{"formula": "the reaction HI* → H* + I* on Ir(111) precovered with 1.9 hfac per nm²", "case": "1.61 nm² cell, hfac: hexafluoroacetylacetonate", "xc": "harmonic transition-state theory on RPBE//rev-vdW-DF2", "remark": "the saddle is mainly another motion than the bond's breaking", "lg(k_fwd/s⁻¹) at 200 °C": 11.5, "lg(k_fwd/s⁻¹) at 300 °C": 11.7, "lg(k_fwd/s⁻¹) at 400 °C": 11.8, "log10(k_rev/s⁻¹) at 300 °C, per site at unit coverages": 0.9}
{"formula": "ruthenium monoaluminide", "sg": "Pm-3m", "case": "antisite disorder, long-range order parameter 0.00, where 1 is ordered and 0 random, begun with parallel moments", "xc": "DFT (PBEsol)", "remark": "a cell changed shape, which a film might not allow; it may no longer have this structure; relaxed without spin", "mean absolute local magnetic moment [μ_B]": 0.00, "maximum absolute atomic magnetic moment [μ_B]": 0.01}
{"formula": "α-cristobalite SiO2(101) slab bearing 4.9 single silanols (≡Si-OH) per square nanometer of surface", "case": "band of the antisymmetric C-H stretch of CH2 bonded to two C (2 modes per cell) at the reacting site after the step O-H* + Ir(MeCp)(chd) → O-Ir(chd)* + MeCpH (chd = 1,3-cyclohexadiene), 1.6 nm² cell", "xc": "rev-vdW-DF2", "remark": "not checked against measurements; the product may have lower forms", "integrated IR absorption intensity per cell, polarised along the surface normal [km/mol]": 4.7}
{"formula": "hafnium dioxide", "sg": "Pca21", "case": "C_O–Si_Hf complex, charge +1, at a 4-fold site of O, C1 symmetry, local vibrational mode: the 2nd highest of 4, mainly a stretch of O-Si", "xc": "r2SCAN meta-GGA", "remark": "its lab check passed, but had no case like this", "mode frequency (harmonic) [cm^-1]": 884, "harmonic vibrational wavenumber after ¹²C → ¹³C isotopic substitution of the defect's C [cm^-1]": 883, "wavenumber ν̃ in the harmonic approximation (Si-30 replacing Si-28 on the defect's Si site) [cm^-1]": 876, "ω_harm (¹⁶O→¹⁸O, one O at 1.66 Å from defect Si) [cm^-1]": 866}
{"formula": "alpha-aluminium oxide", "case": "Mg_Al–Y_Al complex, in its lowest form at each charge", "xc": "r2SCAN meta-GGA", "remark": "the supercell may bias an open shell's anisotropy; not checked against measurements", "dE_f/dε for biaxial strain in the (001) plane, tension positive, q = 0 [meV/%]": -518, "strain sensitivity of the defect formation energy under [100] uniaxial tensile stress, signed minimum over orientations (q = 0) [meV/%]": -215, "dE_f/dε for uniaxial stress ∥ [100] (ε > 0 in tension, q = 0, max. over orientations) [meV/%]": -159}
{"formula": "bare copper (100) substrate", "case": "band of the antisymmetric deformation of CH3 bonded to N (3 modes per cell) at the reacting site after the step SiMe3(NMe2) → SiMe3* + NMe2*, 1.0 nm² cell", "xc": "r2SCAN+rVV10", "remark": "such values missed their lab check in r2SCAN+rVV10; the product may have lower forms", "minimum harmonic wavenumber among the band's modes [cm^-1]": 1442, "harmonic vibrational frequency of the band's highest mode [cm^-1]": 1482}
{"formula": "GaAs (110) surface, bare before adsorption, with 8.9 × 10¹⁴ H atoms/cm² adsorbed", "case": "reaction 1/2 H2(g) → H(surface), 1.35 nm² cell", "xc": "RPBE//r2SCAN+rVV10", "remark": "r2SCAN+rVV10 missed its lab check on metals", "average ΔE of reaction over the coverage range from zero to the present coverage [eV]": 0.01, "mean reaction energy between 5.9 nm⁻² and this coverage [eV]": -0.05}
{"formula": "amorphous In-Ga-Zn-O (In:Ga:Zn = 3:1:1)", "case": "O atom (bonded to 3 In and 1 Ga; 3.13 Å from the defect) at an O vacancy holding one H (charge -1; as H on metal; the missing O was bonded to 2 In and 2 Zn; nearest metals Zn at 1.7 Å, Zn at 1.9 Å, In at 2.4 Å, Zn at 2.5 Å and Ga at 3.2 Å)", "xc": "HSE06 on r2SCAN geometries", "remark": "such values missed their lab check; a learned potential made the glass; it may ionize in a larger cell; metals trap two of the electrons, and in HSE06 such forms are almost never as stable as charge +1; includes a lasting rearrangement of the glass; the sign means little, as η is near 1", "¹⁷O quadrupole coupling constant (C_Q) [MHz]": 3.03}
{"formula": "amorphous In-Ga-Zn-O (In:Ga:Zn = 5:1:3)", "case": "O atom (bonded to 1 In and 3 Zn; 2.96 Å from the defect) at an O vacancy holding two H (charge +2; as one H on metal and a hydroxyl; the missing O was bonded to 2 In, 1 Ga and 1 Zn; nearest metals In at 2.2 Å, Zn at 2.2 Å, In at 2.3 Å, Ga at 2.3 Å and In at 3.4 Å)", "xc": "LAK on r2SCAN geometries", "remark": "such values missed their lab check; a learned potential made the glass", "¹⁷O quadrupole coupling constant (C_Q) [MHz]": -1.66}
{"formula": "rhenium", "sg": "P63/mmc", "case": "vacancy-mediated Pd diffusion, on Re's site, paired with a vacancy of Re", "xc": "r2SCAN meta-GGA", "Bader charge on Pd at the saddle point [e]": -0.37, "local magnetic moment on Pd in the transition state [μ_B]": 0, "transition-state relaxation volume [Å³]": -2.1, "minimum Pd-Re distance at the transition state [Å]": 2.58}
{"formula": "elemental silicon", "sg": "Fd-3m", "case": "interstitial Ga at the perfect 60° dislocation, Burgers vector 1/2⟨110⟩, line along ⟨110⟩, glide plane (111), core structure: glide set, with a 5/7 ring and its core atoms paired along the line, one defect per 15.4 Å of line", "xc": "HSE06 on r2SCAN geometries", "remark": "the same calculation in r2SCAN missed its lab check", "binding energy to the dislocation in charge state +1 (positive = attractive) [eV]": 1.83}
{"formula": "[Sc(H3SiO4)(H2O)5]²⁺(aq) ⇌ [Sc(H3SiO4)(OH)(H2O)4]⁺(aq) + H⁺(aq)", "case": "ligand, in any protonation state: silicate", "xc": "ωB97M-V/SMD//B3LYP-D4 with no outer waters and a literature proton hydration energy", "remark": "this method missed its lab check; the method's mean absolute error on like measurements is 4.1 log units; a structure keeps a stray imaginary mode", "pKa (25 °C)": 2.0, "standard reaction free energy ΔG° at 25 °C [kJ/mol]": 11.4}
{"formula": "In-Ga-O in the amorphous phase (In:Ga at. ratio 1:2)", "case": "Ga atom (bonded to 5 O; to 4 O without the defect; 2.43 Å from the defect) at interstitial H (charge +1; as a hydroxyl; nearest metals Ga at 2.3 Å, Ga at 2.4 Å, In at 2.5 Å, Ga at 3.0 Å and In at 3.0 Å)", "xc": "HSE06 on r2SCAN geometries", "remark": "such values missed their lab check; a learned potential made the glass", "⁷¹Ga quadrupole coupling C_Q (eQV_zz/h) [MHz]": -16.8}
{"formula": "lone rhenium adatom on otherwise adsorbate-free β-Si3N4(0001)", "case": "unreacted with the surface", "xc": "DFT (PBEsol)", "remark": "the same calculation in r2SCAN+rVV10 missed its lab check; the surface is metastable, as it has a lower form", "adatom binding energy E_b, free-atom reference (positive = bound) [eV]": 6.34}
{"formula": "ZrSiO4", "sg": "I41/amd", "case": "N on O's site next to P on Si's site, charge -1, spin 1/2, about C1 symmetry, nucleus: Si with 4 O at 1.61 to 1.63 Å, 3.68 Å from the atom with the most spin", "xc": "r2SCAN on HSE06 geometries", "remark": "this charge is never the stable one", "Voronoi spin population of the atom [electrons]": 0.005}
{"formula": "parallel bilayer of Bi2SeTe2 in AbCaB AbCaB stacking", "case": "sites lettered from the bottom, anions in capitals", "xc": "rev-vdW-DF2", "remark": "not checked against measurements", "VBM energy with the top-side vacuum level set to zero [eV]": -5.385, "energy of the conduction band bottom with the top-side vacuum level set to zero [eV]": -4.766}
{"formula": "2×1 dimer-reconstructed diamond(100) surface, one H per dimer atom", "case": "etch step (*C)2(*CH)CH + Cl(g) → (*C)2(*CH)C• + HCl(g) (Cl• taking H), 1.01 nm² cell", "xc": "r2SCAN+rVV10", "remark": "this method missed its lab check on barriers; no saddle was found; semilocal DFT tends to lower or remove radicals' barriers; the gas has taken charge in one state, which semilocal DFT tends to put too low", "activation energy from the adsorbed state [eV]": 0.91}
{"formula": "CH3OH(ads) → CH2OH(ads) + H(ads) on Mo(110) at a PF3 precoverage of 3.6 nm⁻²", "case": "1.12 nm² cell", "xc": "harmonic transition-state theory on optB88-vdW//rev-vdW-DF2", "remark": "the same calculation in rev-vdW-DF2 missed its lab check on clean surfaces' barriers", "lg(k_fwd/s⁻¹) at 200 °C": 4.9, "lg(k_fwd/s⁻¹) at 300 °C": 6.2, "lg(k_fwd/s⁻¹) at 400 °C": 7.1, "log10(k_rev/s⁻¹) at 300 °C, per site at unit coverages": 2.7}
{"formula": "Pd2Si", "sg": "P-62m", "case": "Sn migration by the vacancy mechanism, on Pd's site, paired with a vacancy of Pd", "xc": "r2SCAN meta-GGA", "Bader charge on Sn at the saddle point [e]": 0.63, "local magnetic moment on Sn in the transition state [μ_B]": 0, "transition-state relaxation volume [Å³]": 13.9, "minimum Sn-Pd distance at the transition state [Å]": 2.68, "minimum Sn-Si distance at the transition state [Å]": 2.79}
{"formula": "gaseous Ti(N(SiH3)2)(N(CH3)2)3", "xc": "ωB97X-D3(BJ)", "dipole moment [D]": 2.82}
{"formula": "aqueous GeCl(OH)2-OGeH3 + H3PO4 reaction (Ge–O cleavage, GeO2 cluster model)", "case": "3 further explicit waters, etchant at 1 mol/L, associative path", "xc": "ωB97M-V/C-PCM//B3LYP-D4", "remark": "this method missed its lab check; the change with temperature is unreliable", "log10 k (Eyring, per bond, k in s⁻¹, 80 °C, 1 M etchant)": 6.4, "log10 k (Eyring, per bond, k in s⁻¹, 160 °C, 1 M etchant)": 5.5}
{"formula": "amorphous In-Ga-Zn-O (In:Ga:Zn = 2:1:3)", "case": "O atom (neighbours Zn at 1.90 Å (which has 4 O), Ga at 1.92 Å (4 O), Zn at 1.96 Å (4 O), In at 2.27 Å (6 O); 2.8 Å from the defect) at an O vacancy (charge +2; the missing O was bonded to 2 In and 1 Zn; nearest metals Zn at 2.4 Å, Zn at 2.6 Å, In at 2.7 Å, In at 3.0 Å and In at 3.1 Å), 1 eV broadening, energy scale calibrated to ZnO's measured peak", "xc": "LAK with a full core hole on r2SCAN geometries", "remark": "not checked against measurements; a learned potential made the glass", "oxygen K-edge photoabsorption cross section at peak 1 of 3 [Mb]": 1.10, "cross section at the 2nd of 3 maxima in the O K-edge NEXAFS [Mb]": 0.91, "O K-edge XAS peak height (absolute cross section, 3rd of 3 peaks) [Mb]": 0.39}
{"formula": "outward diffusion of F at the Si-terminated hexagonal MoSi2(10-11) surface", "case": "the most weakly bound atom of an adsorbed layer of 5.6 F atoms/nm² (4 per cell), with the others left on the surface, from its most stable site 2.15 to 4.3 Å deep to that up to 2.15 Å deep", "xc": "r2SCAN+rVV10 on rescaled rev-vdW-DF2 geometries", "remark": "not checked against measurements; metastable, as a structure with a displaced host atom lies lower; the saddle leads to a state with a displaced host atom; not the effective barrier, as the route passes a lower minimum that would trap the atom", "transition-state energy relative to the initial state, excluding zero-point energy [eV]": 0.20}
{"formula": "the reaction Si3H8* → SiH3SiHSiH3* + H* on Si-terminated MnP-type RhSi(011) (axes b < a < c) precovered with 4.4 CH2CHCH2 per nm²", "case": "1.58 nm² cell", "xc": "harmonic transition-state theory on optB88-vdW//rev-vdW-DF2", "remark": "the same calculation in rev-vdW-DF2 missed its lab check on clean surfaces' barriers; the layer rearranges into a higher form than its reference, and a lower one may exist; a pose with a barely broken bond is lower; an adsorbed state may be short-lived; the saddle has no imaginary mode on a rigid slab; the barrier may be too low, as DFT didn't follow the whole path", "log10(k_rev/s⁻¹) at 300 °C, per site at unit coverages": 3.9}